First-principles data

compound	space group	case	experimental value	method	remark	result
BiPbAg<sub>2</sub>Li<sub>4</sub>	R3m	Al-for-Li substitution (next to 4 Ag and 4 Li), 1 out of 16	-	r2SCAN+SOC	-	average DOS within approximately ±0.4 eV of the Fermi level 0.163 states/eV per atom
low cristobalite (silicon(IV) oxide)	-	-	formation enthalpy = -909 kJ/mol (α-cristobalite, 298 K)	DFT-PBE	doubtful: it includes the strain energy of another functional's geometry	formation enthalpy -2.77 eV per atom
(10-10)-oriented MnCo surface	R-3m	film 5.6 angstroms in thickness	-	MEAM (force field)	-	E<sub>surf</sub> 1.77 J m⁻²
NiPS<sub>4</sub>	C2/m	-	-	hybrid DFT (HSE06)	-	largest local magnetic moment (spin contribution) 1.192 Bohr magnetons
WMo<sub>2</sub>O<sub>9</sub>	Cmmm	-	-	PBEsol+U	doubtful: it includes the strain energy of another functional's geometry	enthalpy of mixing ΔH<sub>mix</sub> from the P6/mmm end members WO<sub>3</sub> and MoO<sub>3</sub> 0.376 meV atom⁻¹
MoNbS<sub>2</sub>Se<sub>2</sub>	P3m1	neutral S vacancy (next to 3 Mo), simulation box of 24 atoms	-	r2SCAN+D3(BJ)	-	average DOS within approximately ±0.4 eV of the Fermi level 0.418 states/eV per atom
(10-10)-oriented PbCdCa surface	P-62m	film 13.3 angstroms in thickness	-	DFT-PBEsol	-	mean distance to the closest neighbouring atom 3.062 Å; slab thickness between the outermost nuclei 12.02 Å; shortest interatomic contact 2.935 Å
(110)-oriented rock salt lithium chloride surface	-	film 14.3 angstroms in thickness	-	DFT-PBEsol	-	conduction band minimum below the vacuum level 1.49 eV